Calculated properties

Al1 As3 Ga4 N2 (No. 5); AK13; harmonic mean of the directional hole effective masses 0.998 m_0
cubic perovskite cesium magnesium trichloride; rSCAN; harmonic mean of the directional hole effective masses 1.324 m_0
YNbO4 (I41/amd); optPBE-vdW; harmonic mean of the directional hole effective masses 2.114 m_0; total-energy difference E − E_I41/a 95.97 meV atom⁻¹
In1 Lu3 S6 (No. 146); r²SCAN; harmonic mean of the directional hole effective masses 0.548 m_0
Al5P3Se3 (Pmm2); SCAN+rVV10; harmonic mean of the directional hole effective masses 0.806 m_0
Al1 Rb1 Te2 (No. 140); r²SCAN; harmonic mean of the directional hole effective masses 0.704 m_0
F4 Ga1 Hg1 (No. 2); rVV10 (remark: doubtful); harmonic mean of the directional hole effective masses 1.353 m_0
Ba1 Mg1 S2 (No. 63); DFT-LDA; harmonic mean of the directional hole effective masses 0.627 m_0
Ga1 S4 Sb3 Te2 (No. 8); HLE17 (remark: doubtful); harmonic mean of the directional hole effective masses 0.765 m_0
MgZn5Te6 (P3m1); TASK; harmonic mean of the directional hole effective masses 0.367 m_0
MgGa2SnN4 (I-42m); DFT-LDA; harmonic mean of the directional hole effective masses 0.371 m_0
S1 Se2 Te1 Zn4 (No. 121); r2SCAN+rVV10+SOC; harmonic mean of the directional hole effective masses 0.302 m_0
Al1 As1 P1 Y1 (No. 156); GGA-PBEsol; harmonic mean of the directional hole effective masses 1.398 m_0
Al1 Cu1 Se1 Te1 (No. 9); SG4; harmonic mean of the directional hole effective masses 0.260 m_0
ZrSiC2 (P3m1); SOGGA11; harmonic mean of the directional hole effective masses 0.284 m_0; shear modulus (VRH average) 51.42 GPa; E_VRH 140.0 GPa; elastic stiffness c11 274.6 GPa; elastic stiffness c12 104.6 GPa
ordered MgS₀.₄Te₀.₆ (No. 119); r²SCAN (remark: doubtful); harmonic mean of the directional hole effective masses 0.617 m_0
As1 In5 N1 P3 (No. 44); r²SCAN (remark: doubtful: the gap is so narrow that the bands may be inverted); harmonic mean of the directional hole effective masses 0.065 m_0
Cu2 I4 Zn1 (No. 111); LDA (VWN); harmonic mean of the directional hole effective masses 0.541 m_0
Al1 Ga1 S2 Te1 (No. 9); HSE (remark: doubtful); harmonic mean of the directional hole effective masses 1.713 m_0
CaSF6 (C2); WC (remark: doubtful); harmonic mean of the directional hole effective masses 7.961 m_0
Br2 Hf1 I4 In2 (No. 12); GGA-PBEsol; harmonic mean of the directional hole effective masses 0.601 m_0
ordered SrS₀.₂₅Se₀.₇₅ (No. 65); PBEsol+D3(BJ); harmonic mean of the directional hole effective masses 0.440 m_0
Ge2 O6 Zr1 (No. 8); GGA-PBEsol (remark: doubtful); harmonic mean of the directional hole effective masses 2.748 m_0
ordered Cs₀.₆Li₀.₄Br (No. 44); GGA-PBEsol; harmonic mean of the directional hole effective masses 1.081 m_0; shear modulus (VRH average) 7.90 GPa; E_VRH 20.36 GPa; Poisson's ratio (Voigt–Reuss–Hill average) 0.288; polycrystalline longitudinal sound velocity 2.534 km s⁻¹
ordered Ga₀.₅Al₀.₅S (No. 62); GGA-PBEsol; harmonic mean of the directional hole effective masses 0.497 m_0; shear modulus (VRH average) 23.75 GPa; E_VRH 58.87 GPa; Poisson's ratio (Voigt–Reuss–Hill average) 0.239; polycrystalline longitudinal sound velocity 4.621 km s⁻¹
ordered Sn₀.₂Ge₀.₁Si₀.₇ (No. 160); SCAN+rVV10 (remark: doubtful: the gap is so narrow that the bands may be inverted); harmonic mean of the directional hole effective masses 0.169 m_0
Cd1 Na2 S2 (No. 156); GGA-PBEsol; harmonic mean of the directional hole effective masses 0.430 m_0; shear modulus (VRH average) 16.09 GPa; E_VRH 41.68 GPa; elastic stiffness c11 68.05 GPa; elastic stiffness c12 35.91 GPa
Ag1 Au1 K6 O2 (No. 187); r²SCAN (remark: doubtful); harmonic mean of the directional hole effective masses 3.784 m_0
HgZn4S5 (I-4); DFT-LDA; harmonic mean of the directional hole effective masses 0.290 m_0
Ca2AlTaO6 (Fm-3m); r²SCAN (remark: doubtful); harmonic mean of the directional hole effective masses 1.143 m_0
Cs1 F8 Rb1 Sb2 (No. 5); GGA-PBEsol (remark: doubtful); harmonic mean of the directional hole effective masses 6.557 m_0
Sc2SnGeO7 (Cm); MGGAC; harmonic mean of the directional hole effective masses 2.202 m_0